Simulation summary

InBNP(11-20) (P3m1, #156) (film 8.4 angstroms in thickness) was studied in HSE03, where its calculated lowest direct bandgap equals 0.924 eV.
Neutral Vac$_{Br}$ in Li$_4$Cl$_3$Br (Cmmm, #65) (relative to the pure elements, supercell of 32 atoms) was studied in PET-OMat-S (machine-learned potential), where its E$_f$ equals 3.89 eV.
Within PBE+D3(BJ), TlAg (Pm-3m, #221) is found to have a G$_{VRH}$ of 3.53 GPa, a modulus of elasticity (Hill average) of 10.35 GPa and an isotropic Poisson ratio (VRH) of 0.467.
Within HSEsol, Cl$_{Te}$ in a sheet of Sb$_2$Se$_2$Te (+1.5% in-plane biaxial strain, 1 in 7 substituted) is found to have a calculated largest spacing between adjacent energy levels near the Fermi level of 0.707 eV, a calculated energy separation between the highest filled and lowest empty states of 0.000 eV, a total magnetic moment per cell of 1 μ_B and a largest on-site spin moment of 0.030 μ_B.
Within DFT (PBEsol), CoNiCu(100) (Imm2, #44) (film 3.7 angstroms in thickness) is found to have a density of states within about 0.2 eV of the Fermi energy of 1.309 states/eV per atom, a spin polarization P close to the Fermi level of -75.41 % and a largest on-site spin moment of 1.882 μ_B.
Within DFT (PBEsol), RbK5F6 (C2/m, no. 12) (remark: doubtful) is found to have a hole effective mass (harmonic mean over directions) of 3.170 m_e.
Within DFT (PBEsol), Ti substituting for Bi in LaBiAl2O6 (R32) (1 in 4) is found to have a calculated largest spacing between adjacent energy levels near the Fermi level of 2.249 eV and a calculated energy separation between the highest filled and lowest empty states of 0.000 eV.
Neutral Ge$_{Sn}$ in SnGeO$_4$ (Cmmm, #65) (relative to the pure elements, supercell of 24 atoms) was studied in DFT-LDA (remark: doubtful: it includes the strain energy of another functional's geometry), where its E$_f$ equals 0.02 eV.
Within DFT (PBE), La$_4$N$_2$Se$_3$ (Pnnm, #58) is found to have a calculated lowest direct bandgap of 1.458 eV.
Within PET-OMat-S (machine-learned potential), Cs$_4$Cd$_3$PbBr$_{12}$ (Im-3m, #229) is found to have a compression modulus of 22 GPa.
Within DFT (PBEsol), Ta$_2$TiC$_3$(10-10) (P-3m1, #164) (film 8.1 angstroms in thickness) is found to have an E$_{vac}$ − E$_F$ of 4.38 eV.
Within HSE06@PBE, a (100)-oriented surface of In$_2$O$_3$ (indium oxide) (C2/m, #12) (film 17.4 angstroms in thickness) is found to have a calculated lowest direct bandgap of 2.106 eV. Measurements on bulk In2O3 (cubic, Ia-3) find a band gap of 2.8 eV (direct).
A neutral Te-on-S antisite (site 3 of 3) in CdZn5S3Te3 (P3m1) (36-atom cell) was studied in DFT-LDA, where its average outward movement of the atoms coordinating the defect site equals 0.215 Å and its displacement d$_{max}$ of the most displaced host atom equals 0.229 Å.
A (001)-oriented surface of CdCl$_2$ (cadmium chloride) (Pnnm, #58) (film 9.7 angstroms in thickness) was studied in HSE06 hybrid DFT, where its E$_{vac}$ − E$_{VBM}$ equals 8.22 eV.
Within PBE+D3(BJ), In substituting for Pb in TiPb2S6 (P-3m1) (1 in 8) is found to have a substitutional energy of -0.76 eV.
Neutral Vac$_{W}$ in a sheet of WS$_2$ (tungsten disulfide) (supercell size: 36 atoms, chemical potential limit: S-rich) was studied in DFT (PBEsol), where its E$_f$ equals 4.33 eV.
Within DFT (PBEsol), La$_{Th}$ in ThSbTe (P4/nmm, #129) (1 in every 8 substituted) is found to have a substitutional energy of -1.02 eV.
Within HSE06 hybrid DFT, rock salt cesium chloride (Fm-3m, #225) is found to have a calculated band-gap energy of 6.32 eV. In experiments on CsCl (Pm-3m), the band gap is 8.3 eV.
The (010) surface of VTaO4 (Cmmm) (6.7 Å film) was studied in DFT (PBE), where its total magnetic moment per atom equals 0.33 μB per atom.
Within EAM (force field), the (111) surface of bcc Fe (Im-3m) (9.7 Å film) is found to have a surface energy per unit area of 1.86 J m-2. Measurements on Fe (Im-3m) find a mean surface energy of 1.95 J/m² (in ultra high vacuum or helium).
Within r2SCAN meta-GGA, Sn$_2$GeSi$_2$ (Imm2, #44) is found to have a density of states within about 0.4 eV of the Fermi energy of 0.075 states/eV per atom.
Within HSE06 hybrid DFT, Ca$_2$SnO$_4$ (calcium orthostannate) (Pbam, #55) is found to have a calculated largest spacing between adjacent energy levels near the Fermi level of 4.267 eV and a calculated energy separation between the highest filled and lowest empty states of 4.267 eV. In experiments on it, the band gap is 5.05 eV.
Within DFT (PBE), W$_2$MoSi$_6$(001) (C222, #21) (film 19.8 angstroms in thickness) is found to have an E$_{vac}$ − E$_F$ of 4.25 eV.
Within DFT (PBEsol), TiNbMo$_2$ (Imm2, #44) is found to have a density of states within about 0.2 eV of the Fermi energy of 0.843 states/eV per atom.